Sn$_2$PbBaF$_8$ (#44)
functional: HSE06
remark: doubtful
average electron effective mass: 1.33 m0

NaGaSnO4 (I-4)
functional: MS1
average electron effective mass: 0.41 m0

BiCuSrSe$_3$ (#11)
functional: PBEsol
average electron effective mass: 0.25 m0

KO$_3$At (#161)
functional: PBEsol
average electron effective mass: 0.27 m0

Al$_4$In$_3$P$_4$As$_3$ (#160)
functional: HSE12
average electron effective mass: 0.34 m0

Mg$_3$Be$_3$S$_5$Te (#156)
functional: SCAN+rVV10
average electron effective mass: 0.60 m0

YZnAsS (R-3m)
functional: HLE17
average electron effective mass: 0.17 m0

NaLiPdF6 (P312)
functional: HSE06
remark: doubtful
average electron effective mass: 3.76 m0